Q: What does r²SCAN+SOC give for Al substituting for Zn (next to 2 Zn) in Sr3Zn3Ga [P-1] (1 in 12)?
A: The DOS within ~0.4 eV of E<sub>F</sub> is 0.616 states/eV per atom.

Task: estimate the r²SCAN+SOC result for In substituting for Sn in Zr5ZnSn3 [P63/mcm] (1 in 12).
Answer: DOS within ~0.4 eV of E<sub>F</sub> 0.708 states/eV per atom

Task: estimate the GGA-PBEsol result for Pt<sub>Mg</sub><sup>×</sup> in Mg<sub>2</sub>Pt<sub>3</sub>Ga<sub>2</sub> intermetallic [R-3m] (28-atom cell).
Answer: DOS within ~0.4 eV of E<sub>F</sub> 0.313 states/eV per atom

Task: estimate the HSE06 result for Sb<sub>Sc</sub><sup>×</sup> in scandium silver antimonide ScAg<sub>2</sub>Sb [P4/mmm] (32-atom cell).
Answer: DOS within ~0.4 eV of E<sub>F</sub> 0.235 states/eV per atom